DFT results

According to r2SCAN+rVV10, the monoclinic P21/c phase of ZrO2 with 6.25 cat.% La, a compensating O-vacancy site fraction of 1.56% and an uncompensated one of 1.56% (σ = 0, single SQS configuration, Zr30La2O62) (remark: not checked against measurements) has a shortest lattice parameter of the pseudocubic cell of 5.139 Å, a b_pc (a_pc ≤ b_pc ≤ c_pc) of 5.260 Å and a longest cell edge in the pseudocubic setting of 5.303 Å.
According to transition-state theory on PBEsol, one adsorbed Rh atom at a B-type step (triangular microfacet) of Rh(111) with an alternating Rh–Mn step edge (remark: the same calculation in r2SCAN+rVV10 missed its lab check on barriers; the adatom is metastable, as it's lower once it enters or rearranges the surface; the added element's arrangement is assumed) has a jump rate per path parallel to the step at its foot, 25 °C of 2500 s⁻¹, a jump rate per path parallel to the step at its foot, 100 °C of 140000 s⁻¹, a jump rate per path parallel to the step at its foot, 250 °C of 1.4e+07 s⁻¹ and a jump rate per path parallel to the step at its foot, 400 °C of 1.9e+08 s⁻¹.
At the optB88-vdW//rev-vdW-DF2 level, the reaction CH2CH* → CH2* + CH* on Al-terminated γ-TiAl(110) (remark: not checked against measurements) shows a surface reaction energy ΔE, each adsorbate in its own cell of -0.71 eV.
According to ωB97M-V/C-PCM//B3LYP-D4, Ge–Si bond cleavage in GeH(SiH3)(OH)-SiH3 (a cluster model of SiGe) by OH⁻ in aqueous solution (microsolvated by 3 extra waters, 1 mol/L etchant, associative route) (remark: this method missed its lab check; the change with temperature is unreliable; ωB97M-V's barriers for Ge and SiGe are far above those from measured etch rates) has a log10 of the Eyring rate constant per bond (s⁻¹) at 80 °C and 1 M etchant of -0.1.
At the HISS level, Hg on Ga's site in beta-Ga2O3 (C2/m) (on the Ga site with 6 O neighbours at a mean 2.00 Å, net spin 2 μB at charge +1 and 1 μB at charge 0) (remark: such values missed their lab check) shows a Franck–Condon relaxation energy in charge state +1 after a vertical transition from charge state 0 of 0.90 eV, a Huang–Rhys factor in charge state +1, starting from the geometry of charge state 0 of 21, a ħω_eff, charge state q = +1, along the +1/0 configuration coordinate of 35 meV, a Franck–Condon relaxation energy in charge state 0 after a vertical transition from charge state +1 of 0.96 eV, a Huang–Rhys factor in charge state 0, starting from the geometry of charge state +1 of 23 and a ħω_eff, charge state q = 0, along the +1/0 configuration coordinate of 35 meV.
At the r2SCAN+rVV10 level, one CH4 molecule in a-SiCN:H (21 at.% H, Si46N32C26H28) (TS, bottleneck of a single cell, ring of 8 Si + 4 C + 4 N, center 1.51 Å from nearest unperturbed host atom, min. contact H–H 1.81 Å) (remark: the glass is a bond-switching model; for the intact gas, which may also react with the glass) shows a highest harmonic frequency from the guest-only partial Hessian of 3260 cm⁻¹, a harmonic wavenumber ν̃ of the 2nd highest guest mode in a rigid glass matrix of 3250 cm⁻¹, a 3rd highest harmonic frequency from the guest-only partial Hessian of 3150 cm⁻¹, a harmonic wavenumber ν̃ of the 4th highest guest mode in a rigid glass matrix of 3000 cm⁻¹, a harmonic wavenumber ν̃ of the 5th highest guest mode in a rigid glass matrix of 1570 cm⁻¹ and a harmonic wavenumber ν̃ of the 6th highest guest mode in a rigid glass matrix of 1550 cm⁻¹.
At the ωB97M-V without VV10//ωB97X-D3(BJ) level, gaseous TiF2Cl2 (name: dichlorodifluorotitanium) (remark: not checked against measurements) shows an average static electronic dipole polarizability of 9.36 Å³.
According to DD-r2SCAN, a complex of Ge incorporated on the Al sublattice and a native N interstitial (Ge_Al–N_i) in w-aluminum nitride (lowest formation energy configuration for each q) (remark: not checked against measurements) has an ε(0/1+) − E_v of 2.41 eV, a rate of change with pressure of E_T − E_V for the (+1/0) level of -8 meV/GPa and a pressure derivative of the (+1/0) level depth below the conduction-band minimum of 52 meV/GPa.
At the r2SCAN ΔSCF on r2SCAN+rVV10 geometries level, a surface O atom (bonded to 2 H and Hf; donating an H bond to O; 0.4 Å above the adsorbate-free surface's top heavy atom) beside reacted tBuCOOH (split into C5H9O2 (on Hf) and H (on O)) on (-111)-oriented monoclinic HfO2 after surface hydroxylation (2.3 × 10¹⁴ terminal and 2.3 × 10¹⁴ bridging OH groups/cm²) (at a coverage of 0.76/nm²) (remark: its lab check passed, but had no case like this; other products may be lower) shows an E_B(O 1s) (adsorbate-free surface E_vac = 0, calibrated to one experimental line) of 538.48 eV, an O 1s core-level shift with respect to the substrate line of 3.28 eV, an initial-state O 1s chemical shift referenced to the substrate signal of 1.35 eV and a final-state component of the O 1s CLS (referenced to the substrate line) of 1.93 eV.
According to HSE, a complex of N incorporated on the O sublattice and an interstitial Cu atom (N_O–Cu_i) in alpha-quartz silica (charge +1, spin 1/2, about C1 symmetry, nucleus: Cu with 1 N at 1.82 Å and 3 O at 1.93 to 2.31 Å, part of the defect and with the most spin) (remark: not checked against measurements) has a ⁶³Cu quadrupole coupling constant C_Q of -61.1 MHz and a quadrupolar asymmetry parameter η_Q of 0.37.
According to rev-vdW-DF2//r2SCAN+rVV10, the reaction CoCl2(NH3)2* → CoCl2(NH3)2(g) at the added Co atom (originally bonded to 3 Co) on Co(0001) with an adatom (1.31 nm² cell) (remark: not checked against measurements; a state may be metastable; another spin state is close in energy) has an etch product desorption energy of 3.03 eV.
At the r2SCAN on HSE06 geometries level, a Si antisite on the N site (Si_N) in β-silicon nitride (charge 0, spin 1/2, on the N site with 3 Si at a mean 1.73 Å, about C3h symmetry, nucleus: Si with 3 N at 1.72 to 1.73 Å and 1 Si at 2.12 Å, 2.12 Å from the atom with the most spin, mean of 3 alike) (remark: this charge is never the stable one; the isotropic part lacks core polarization) shows an isotropic ²⁹Si hyperfine parameter A_iso of 36.1 MHz and an anisotropic part b of the silicon-29 hyperfine interaction (where A∥ = a + 2b) of 2.21 MHz.